{"compound": "ferroelectric LiNbO3", "space_group": "R3c, rhombohedral", "system": "(11-23) surface plane", "method": "r2SCAN meta-GGA", "surface energy per unit area [J m⁻²]": 1.18}
{"compound": "orthorhombic ReO2", "space_group": "Pbcn, orthorhombic", "system": "(110) surface plane", "method": "r2SCAN meta-GGA", "surface energy per unit area [J m⁻²]": 1.72}